{"compound": "TiCu4", "space_group": "I4/m", "method": "r²SCAN", "electronic density of states near the Fermi level (within about 0.4 eV) [states/eV per atom]": 0.523}
{"compound": "SrPtZn", "space_group": "P-6m2", "method": "r2SCAN+rVV10", "electronic density of states near the Fermi level (within about 0.4 eV) [states/eV per atom]": 0.370}
{"compound": "AgZn4In", "space_group": "F-43m", "method": "OFR2", "remark": "doubtful", "electronic density of states near the Fermi level (within about 0.4 eV) [states/eV per atom]": 0.358}
{"compound": "Ta2Te3", "space_group": "P21/m", "method": "SOGGA", "electronic density of states near the Fermi level (within about 0.4 eV) [states/eV per atom]": 0.406}
{"compound": "La5Rh2Ge", "space_group": "Fmmm", "system": "arsenic substituting for germanium (AsGe), 1 in 4", "method": "HSE06", "electronic density of states near the Fermi level (within about 0.4 eV) [states/eV per atom]": 0.722}
{"compound": "AuCu3", "space_group": "P63/mmc", "system": "nickel substituting for copper (NiCu), 1 in 18", "method": "optB88-vdW", "electronic density of states near the Fermi level (within about 0.4 eV) [states/eV per atom]": 0.342}
{"compound": "La3Pt4Ge4", "space_group": "Immm", "method": "r²SCAN", "electronic density of states near the Fermi level (within about 0.4 eV) [states/eV per atom]": 0.604}
{"compound": "TaWMo4P6", "space_group": "P1", "method": "PBEsol", "electronic density of states near the Fermi level (within about 0.4 eV) [states/eV per atom]": 0.433}
{"compound": "Co2Ni2Ge3Si5", "space_group": "Cm", "system": "iron substituting for cobalt (FeCo) (next to 4 Ge and 4 Si), 16.7% Fe", "method": "PBEsol", "electronic density of states near the Fermi level (within about 0.4 eV) [states/eV per atom]": 0.281}
{"compound": "Pd3AuP8", "space_group": "R-3", "system": "sulfur substituting for phosphorus (SP) (next to 1 P and 3 Pd), 12.5% S", "method": "vdW-DF-C09", "electronic density of states near the Fermi level (within about 0.4 eV) [states/eV per atom]": 0.399}
{"compound": "Zr3Si2", "space_group": "P4/mbm", "method": "PBEsol", "electronic density of states near the Fermi level (within about 0.4 eV) [states/eV per atom]": 0.695}
{"compound": "ZrAuGe2", "space_group": "C2/m", "method": "HSE06", "electronic density of states near the Fermi level (within about 0.4 eV) [states/eV per atom]": 0.367}
{"compound": "Fe4PtPd", "space_group": "F-43m", "method": "PBEsol", "electronic density of states near the Fermi level (within about 0.4 eV) [states/eV per atom]": 0.864, "spin polarization ratio near the Fermi energy [%]": -7.28, "largest local magnetic moment (spin contribution) [μB]": 2.289}
{"compound": "1T-hafnium(IV) telluride", "space_group": "P-3m1", "system": "arsenic substituting for tellurium (AsTe), 1 in 18", "method": "rev-vdW-DF2", "electronic density of states near the Fermi level (within about 0.4 eV) [states/eV per atom]": 0.231}
{"compound": "NaPt3O4", "space_group": "Pm-3n", "system": "tin substituting for platinum (SnPt), 1 in 12", "method": "r²SCAN", "electronic density of states near the Fermi level (within about 0.4 eV) [states/eV per atom]": 0.127}
{"compound": "Sc2MnAlC", "space_group": "C2/m", "method": "MS-PBEl", "electronic density of states near the Fermi level (within about 0.4 eV) [states/eV per atom]": 0.355}
{"compound": "LaCu2O4", "space_group": "I41/a", "method": "r2SCAN+D4", "electronic density of states near the Fermi level (within about 0.4 eV) [states/eV per atom]": 0.215, "spin polarization ratio near the Fermi energy [%]": 79.76, "largest local magnetic moment (spin contribution) [μB]": 0.343}
{"compound": "Hf3Ge2", "space_group": "P4/mbm", "system": "gold substituting for hafnium (AuHf) (6-fold site), 1 in 18", "method": "LDA", "electronic density of states near the Fermi level (within about 0.4 eV) [states/eV per atom]": 0.620}
{"compound": "Ni2Cu7", "space_group": "P-62m", "system": "palladium substituting for copper (PdCu) (13-fold site), 14.3% Pd", "method": "WC", "electronic density of states near the Fermi level (within about 0.4 eV) [states/eV per atom]": 0.768}
{"compound": "Ga2Al", "space_group": "P4/mmm", "method": "SG4", "electronic density of states near the Fermi level (within about 0.4 eV) [states/eV per atom]": 0.392}
{"compound": "MnFe5Ni4", "space_group": "P4/mmm", "method": "r²SCAN", "electronic density of states near the Fermi level (within about 0.4 eV) [states/eV per atom]": 0.578, "spin polarization ratio near the Fermi energy [%]": -53.82, "largest local magnetic moment (spin contribution) [μB]": 3.523}
{"compound": "Cu2CdSnSeTe3", "space_group": "Cm", "system": "mercury substituting for copper (HgCu), 1 in 8", "method": "PBEsol", "electronic density of states near the Fermi level (within about 0.4 eV) [states/eV per atom]": 0.219}
{"compound": "HfCuAl2", "space_group": "P4/mmm", "system": "neutral missing hafnium atom (VHf), 32-atom cell", "method": "PBEsol", "electronic density of states near the Fermi level (within about 0.4 eV) [states/eV per atom]": 0.417}
{"compound": "VCr3", "space_group": "P4/mmm", "system": "niobium substituting for vanadium (Nb_V), 1 in 8", "method": "PBEsol", "electronic density of states near the Fermi level (within about 0.4 eV) [states/eV per atom]": 0.626}
{"compound": "NiVO4", "space_group": "C2/m", "method": "r2SCAN+rVV10", "electronic density of states near the Fermi level (within about 0.4 eV) [states/eV per atom]": 0.199, "spin polarization ratio near the Fermi energy [%]": 95.04, "largest local magnetic moment (spin contribution) [μB]": 0.926}
{"compound": "Ti3Ir2Ge3", "space_group": "P-62m", "system": "neutral Ge vacancy, 24-atom cell", "method": "r2SCAN+SOC", "remark": "doubtful: the average over energy may be far from the value at the Fermi level itself, and can even change the other way", "electronic density of states near the Fermi level (within about 0.4 eV) [states/eV per atom]": 0.634}
{"compound": "Ta6RhPt5", "space_group": "Immm", "system": "neutral missing tantalum atom (VTa) (next to 7 Pt, 1 Rh and 4 Ta), 36-atom cell", "method": "SOGGA", "electronic density of states near the Fermi level (within about 0.4 eV) [states/eV per atom]": 0.656}
{"compound": "ZrAuGaSn", "space_group": "Pmmm", "method": "r2SCAN+SOC", "electronic density of states near the Fermi level (within about 0.4 eV) [states/eV per atom]": 0.415}
{"compound": "Y2NiPd7P4", "space_group": "C2/m", "system": "far pair", "method": "PBEsol", "electronic density of states near the Fermi level (within about 0.4 eV) [states/eV per atom]": 0.439, "pairwise interaction energy ΔE_int (positive = repulsive) [eV]": -0.066}
{"compound": "Ag2CuSbS4", "space_group": "I-42m", "system": "P substituting for S, 1 in 16", "method": "r²SCAN", "electronic density of states near the Fermi level (within about 0.4 eV) [states/eV per atom]": 0.248}
{"compound": "VZn7", "space_group": "Fm-3m", "system": "gallium substituting for zinc (Ga_Zn) (next to 12 Zn), 1 in 28", "method": "PBEsol", "remark": "doubtful", "electronic density of states near the Fermi level (within about 0.4 eV) [states/eV per atom]": 0.434, "spin polarization ratio near the Fermi energy [%]": -7.00, "net spin magnetisation per cell [μB]": 1.022, "largest local magnetic moment (spin contribution) [μB]": 0.819}
{"compound": "La2Ru3Co", "space_group": "R-3m", "system": "neutral oxygen at an interstitial site (O_i), 24-atom cell", "method": "PBEsol", "electronic density of states near the Fermi level (within about 0.4 eV) [states/eV per atom]": 1.229, "spin polarization ratio near the Fermi energy [%]": -10.36, "net spin magnetisation per cell [μB]": 1.232, "largest local magnetic moment (spin contribution) [μB]": 0.571}